First-principles data

* bismuth copper oxide (BiCuO₂) [C2/m, monoclinic], positive charge carriers (holes): HSE06+SOC Seebeck coefficient at 300 K and a carrier concentration of 1e+18 cm⁻³ 738 μV/K, Seebeck coefficient at 300 K and a carrier concentration of 1e+19 cm⁻³ 540 μV/K, Seebeck coefficient at 300 K and a carrier concentration of 1e+20 cm⁻³ 342 μV/K, Seebeck coefficient at 300 K and a carrier concentration of 1e+21 cm⁻³ 145 μV/K
* Y₃CuSiS₇ [P6₃, hexagonal], mobile electrons: HSE06+SOC Seebeck coefficient at 300 K and a carrier concentration of 1e+21 cm⁻³ -19 μV/K
* Zn2TiO4 [Fd-3m], electrons: HSE06+SOC Seebeck coefficient at 300 K and a carrier concentration of 1e+18 cm⁻³ -785 μV/K, Seebeck coefficient at 300 K and a carrier concentration of 1e+19 cm⁻³ -587 μV/K, Seebeck coefficient at 300 K and a carrier concentration of 1e+20 cm⁻³ -389 μV/K, Seebeck coefficient at 300 K and a carrier concentration of 1e+21 cm⁻³ -196 μV/K
* tetragonal Rb₂KInF₆, positive charge carriers (holes): HSE06+SOC (remark: The holes are so heavy that they may hop rather than move in bands, which the calculation assumes) Seebeck coefficient at 300 K and a carrier concentration of 1e+18 cm⁻³ 830 μV/K, Seebeck coefficient at 300 K and a carrier concentration of 1e+19 cm⁻³ 632 μV/K, Seebeck coefficient at 300 K and a carrier concentration of 1e+20 cm⁻³ 433 μV/K, Seebeck coefficient at 300 K and a carrier concentration of 1e+21 cm⁻³ 233 μV/K
* barium silver vanadium sulfide (BaAgVS₄) [P2₁/m, monoclinic], mobile electrons: HSE06+SOC Seebeck coefficient at 300 K and a carrier concentration of 1e+18 cm⁻³ -594 μV/K, Seebeck coefficient at 300 K and a carrier concentration of 1e+19 cm⁻³ -397 μV/K, Seebeck coefficient at 300 K and a carrier concentration of 1e+20 cm⁻³ -214 μV/K, Seebeck coefficient at 300 K and a carrier concentration of 1e+21 cm⁻³ -87 μV/K
* K₂SO₃ (potassium sulfite) [P3̄m1, trigonal], mobile electrons: HSE06+SOC Seebeck coefficient at 300 K and a carrier concentration of 1e+18 cm⁻³ -663 μV/K, Seebeck coefficient at 300 K and a carrier concentration of 1e+19 cm⁻³ -466 μV/K, Seebeck coefficient at 300 K and a carrier concentration of 1e+20 cm⁻³ -274 μV/K, Seebeck coefficient at 300 K and a carrier concentration of 1e+21 cm⁻³ -122 μV/K
* strontium gold phosphide (Sr₂AuP) [P2₁/m, monoclinic], positive charge carriers (holes): HSE06+SOC Seebeck coefficient at 300 K and a carrier concentration of 1e+18 cm⁻³ 559 μV/K, Seebeck coefficient at 300 K and a carrier concentration of 1e+19 cm⁻³ 364 μV/K, Seebeck coefficient at 300 K and a carrier concentration of 1e+20 cm⁻³ 191 μV/K, Seebeck coefficient at 300 K and a carrier concentration of 1e+21 cm⁻³ 76 μV/K
* lanthanum copper silicide (LaCuSi) [P6₃/mmc, hexagonal], mobile electrons: r2SCAN+SOC (remark: The undoped crystal's own electrons and holes change the coefficient by 10 μV/K or more up to 10²¹ per cm³ at 300 K, up to 10²¹ at 600 K and up to 10²¹ at 900 K, and the second set's often at heavier doping and lower temperature too. Those values hang on the overlap, and on giving electrons and holes the same relaxation time. r2SCAN can close a real gap. HSE06 gives these bands no gap) Seebeck coefficient at 300 K and a carrier concentration of 1e+18 cm⁻³ -9 μV/K, Seebeck coefficient at 300 K and a carrier concentration of 1e+19 cm⁻³ -9 μV/K